Computed values

| compound | symmetry | system | method | result |
|---|---|---|---|---|
| Heusler Ru₂NbAl | - | - | r2SCAN | energy of formation -0.7 eV per atom |
| monoclinic NiPd₃Ga | C2/m | - | r2SCAN | site moments (Ni) 1.00 μB |
| trigonal Cs₂PbAs₂S₆ | P-3m1 | - | r²SCAN+rVV10 | states at the Fermi level 0.031 per eV per atom |
| IrNb9S20 | P-1 | 193Ir Mössbauer spectrum | r²SCAN+rVV10 | isomer shift against Ir metal (Ir) -1.07 mm/s |
| BaScIn | P4/nmm | - | r2SCAN | interband ε2 (3 eV) 9.6; interband ε2 (5 eV) 4.3 |
| rhombohedral Ag₄Bi₃InS₈ | R-3m | - | r2SCAN | bulk over shear modulus 4.66; longitudinal sound speed 3.57 km/s; transverse sound speed 1.46 km/s; mean sound speed 1.65 km/s; Debye temperature 176 K; minimum lattice thermal conductivity 0.46 W/(m K) |
| hexagonal LaNi₃CuAl | P-6m2 | - | r2SCAN | nearest neighbours (Ni–Cu) 2.43 Å; nearest neighbours (Ni–Al) 2.44 Å; nearest neighbours (La–Cu) 3.02 Å |
| La3Fe13B2 | P6/mmm | - | r2SCAN | electrons per atom (filled shells, La 5d) 2.6; band centre from the Fermi level (filled shells, La 5d) -2.56 eV; electrons per atom (filled shells, La 4f) 0.2; band centre from the Fermi level (filled shells, La 4f) -1.79 eV; electrons per atom (filled shells, Fe 3d) 6.7; band centre from the Fermi level (filled shells, Fe 3d) -2.46 eV |